First-principles data

HSE06-D3(BJ)//r²SCAN+rVV10 with a ωB97M-V cluster correction gives the reaction GeH4(g) → GeH3* + H* (dissociative adsorption) at the two atoms of one dimer (bare Ge and bare Ge) on otherwise Cl-covered Ge(001)-2×1 (2.56 nm² cell) (remark: not checked against measurements) an adsorption energy before reaction (negative if bound) of -0.67 eV. RPBE//r²SCAN+rVV10 gives the etch step (*Ge)(*GeH)(*Si)Si(OH) + H2O(g) → (*Ge)(*Si)Si(OH)2 + *GeH2 (H2O breaking the Si-Ge dimer bond) on dimerized Si0.5Ge0.5(100) with OH at the Si end and H at the Ge end of each dimer, on alternating sides of the row (Si site with initial bond lengths Si–O 1.66 Å, Si–Si 2.36 Å, Si–Ge 2.40 and 2.46 Å, cleavage of the 2.46 Å bond, 1.22 nm² surface cell) (remark: not checked against measurements; one random arrangement of the alloy) a reactant adsorption energy (negative if bound) of -0.25 eV, an energy of the product state with respect to the non-interacting reactants of -0.33 eV and an E(product) − E(separated reactants) at the best site found of -0.39 eV. HSE06-D3(BJ)//r²SCAN+rVV10 predicts that the etch step (*N)2(*NH)SiF + HF(g) → (*N)2SiF2···*NH2 (HF adding across the Si-N back bond (to *NH); biaxially strained by -2%) on β-Si3N4(0001) with 6.0 NH2 and 6.0 NH per nm² (1.44 nm² cell) (remark: not checked against measurements) has a reactant adsorption energy (negative if bound) of -0.46 eV and an energy of the product state with respect to the non-interacting reactants of 0.29 eV. HSE06-D3(BJ)//r²SCAN+rVV10 predicts that the reaction SiHCl3(g) → SiHCl2* + Cl* (dissociative adsorption) at two neighbouring top atoms (bare Si and bare Si) on otherwise H-passivated Si(111) surface (periodic surface cell, 1.15 nm²) (remark: not checked against measurements) has an adsorption energy before reaction (negative if bound) of -0.52 eV and an overall reaction energy, from the separated reactants to the product of -2.80 eV. rev-vdW-DF2//r²SCAN+rVV10 predicts that the reaction O-Hf(C5H5)(NMe2)2* + H → O-Hf(C5H5)(NMe2)(NMeCH2)* + H2 (hydrogen abstraction by a radical; following O-H* + HfCp(NMe2)3 → O-Hf(C5H5)(NMe2)2* + HNMe2; the grafted Hf is bonded to one O of the surface) on OH-terminated α-cristobalite SiO2(101), 4.9 single SiOH/nm² (periodic surface cell, 1.63 nm²) (remark: not checked against measurements) has an adsorption energy before reaction (negative if bound) of -0.11 eV, a reaction energy from separated reactants to separated products of -0.79 eV, a reaction energy from separated reactants to adsorbed products, before desorption of -0.84 eV and a product desorption energy of 0.05 eV. r²SCAN+rVV10 predicts that the reaction C2H2(g) → C2H2* (addition to dangling bonds; one C atom bonds to each site) at an atom of a step's edge and a top atom bonded to it (bare Si and bare C) on otherwise H-terminated 4H-SiC(000-1) with bilayer steps (periodic surface cell, 2.62 nm²) (remark: not checked against measurements) has an adsorption energy before reaction (negative if bound) of -0.39 eV and an overall reaction energy, from the separated reactants to the product of -2.83 eV. ωB97M-V//r²SCAN+rVV10 gives the ligand transfer F* + Hhfac → hfac* + HF, which hands hfac to a top Al atom (originally bonded to 6 F) on α-AlF3(01-12) at the hexacoordinated surface site (1.92 nm^2 surface supercell) (remark: not checked against measurements) an adsorption energy before reaction (negative if bound) of -1.78 eV, a reaction energy from the separated reactants to the separated products of -1.03 eV, a reaction energy from the separated reactants to the adsorbed products, before desorption of -2.10 eV, an E_des of the gaseous product of 1.07 eV and a reaction energy from the separated reactants to the separated products, in the surface's lowest form found of -1.20 eV. RPBE//r²SCAN+rVV10 gives the reaction HfCl4 → HfCl3* + Cl* (dissociative adsorption) on W(110)-(2×1)-O surface (0.5 ML, threefold hollow sites) (periodic surface cell, 1.13 nm²) (remark: not checked against measurements) an adsorption energy before reaction (negative if bound) of 0.08 eV, an overall reaction energy, from the separated reactants to the product of 0.16 eV and an E(product, best site found) − E(separated reactants) of -0.17 eV. HSE06-D3(BJ)//r²SCAN+rVV10 gives the reaction N-AlMe(OiPr)* + N → N-AlMe(OCMe2)* + NH (hydrogen abstraction by a radical; following N-H* + AlMe2(OiPr) → N-AlMe(OiPr)* + CH4; the grafted Al is bonded to one N and one NH2 of the surface) on (10-10) surface of AlN with one NH2 group on each outermost aluminum atom and one hydrogen atom on each outermost nitrogen atom (slab area 0.93 nm² per cell) (remark: not checked against measurements; no other adsorption site was searched) a reactant adsorption energy (negative if bound) of -0.09 eV. rev-vdW-DF2//r²SCAN+rVV10 gives the ligand transfer F* + Hhfac → hfac* + HF, which hands hfac to a top Al atom (originally bonded to 2 O and 2 F) on amorphous-phase Al2O3, θ(F) = 7.2 nm⁻² (1.11 nm^2 surface supercell) (remark: not checked against measurements; one patch of a glass that a learned potential made; the surface is metastable, as it has a lower form) an adsorption energy before reaction (negative if bound) of -1.19 eV, a reaction energy from the separated reactants to the separated products of -0.23 eV, a reaction energy from the separated reactants to the adsorbed products, before desorption of -0.46 eV, an E_des of the gaseous product of 0.23 eV and a reaction energy from the separated reactants to the separated products, in the surface's lowest form found of -0.45 eV. HSE06-D3(BJ)//r²SCAN+rVV10 predicts that the reaction (O)2Zr(NEtMe)2* + H2O → (O)2Zr(NEtMe)(OH)* + HNEtMe (co-reactant's ligand exchange; following O-H* + Zr(NEtMe)4 → O-Zr(NEtMe)3* + HNEtMe and then O-H* + O-Zr(NEtMe)3* → (O)2Zr(NEtMe)2* + HNEtMe; the grafted Zr is bonded to four O of the surface) on hydroxylated m-ZrO2(-111) (4.5 bridging OH nm⁻²) (periodic surface cell, 1.33 nm²) (remark: not checked against measurements; the reference surface relaxed to a lower form) has an adsorption energy before reaction (negative if bound) of -1.34 eV, a reaction energy from separated reactants to separated products of 0.82 eV, an E(separated products, best site found) − E(separated reactants) of -0.34 eV, a reaction energy from separated reactants to adsorbed products, before desorption of -1.19 eV and a product desorption energy of 2.00 eV. rev-vdW-DF2//r²SCAN+rVV10 predicts that the reaction GeH4(g) → GeH3* + H* (dissociative adsorption; GeH3 goes to the Ge atom and H to the Si atom) at the two atoms of one dimer (bare Si and bare Ge) on clean Si0.75Ge0.25(001)-(2×1) at the in-plane lattice constant of Si (−1.0% strain) (periodic surface cell, 2.36 nm²) (remark: not checked against measurements; one random arrangement of the alloy) has an adsorption energy before reaction (negative if bound) of -0.42 eV and an E(product, best site found) − E(separated reactants) of -1.75 eV. HSE06-D3(BJ)//r²SCAN+rVV10 predicts that the etch step CH3Cl(g) → CH3 (on 1 O) + Cl (on 2 Zn) (CH3Cl breaking its C-Cl bond) on a-InGaZnO4 surface, no adsorbates (1.16 nm^2 surface supercell) (remark: not checked against measurements; one patch of a glass that a learned potential made) has an adsorption energy before reaction (negative if bound) of -0.98 eV and a reaction energy ΔEr from the isolated reactants to the product of -2.38 eV. r²SCAN+rVV10 gives the etch step SF6(g) → 2 F (each on 2 Hf) + SF4 (on 1 O) (SF6 breaking its S-F bond) on clean (001) facet of m-HfO2 (1.06 nm^2 surface supercell) (remark: not checked against measurements; the surface is metastable, as it has a lower form) an adsorption energy before reaction (negative if bound) of -0.45 eV and a reaction energy ΔEr from the isolated reactants to the product of -3.66 eV. ωB97M-V//r²SCAN+rVV10 predicts that the ligand transfer F* + SiHCl(CH3)2 → Cl* + SiHF(CH3)2, which hands Cl to a top Mg atom (originally bonded to 5 F) on (110) facet of MgF2 (1.58 nm^2 surface supercell) (remark: not checked against measurements) has an adsorption energy before reaction (negative if bound) of -0.99 eV and a reaction energy from the separated reactants to the adsorbed products, before desorption of -0.63 eV.